First-principles data

formula & space group & theory & result \\
\hline
Hf15SiO32 & P1 & r²SCAN & flatness of the equilibrium shape 1.08; share of the equilibrium shape on its main form of face 24 %; sphericity of the equilibrium shape 0.891 \\
Ca$_{4}$Al$_{2}$Si$_{2}$O$_{11}$ & C2, No. 5 & r2SCAN+rVV10 & flatness of the equilibrium shape 1.29; share of the equilibrium shape on its main form of face 27 % \\